Task: estimate the r²SCAN+rVV10 result for the (001) surface of LaNbO4 in Pnma, no. 62.
Answer: ionization energy 6.9 eV

Q: What does r²SCAN+rVV10 give for the (112) surface of CuAu-ordered InGaSb2 in P-4m2?
A: The ionization energy is 4.7 eV.